When Nb2Ni7 (C2/m) (+3% shear strain between [100] and [010]) is calculated with DFT (r2SCAN), the calculated electronic band gap is 0.00 eV.